1. rhombohedral Al2 Mn1 O6 Ti1 in R3, no. 146, +0.5% biaxial strain parallel to (0001): rigid-ion Morse (force field) (remark: not the ground state) volume 9.7 Å³ per atom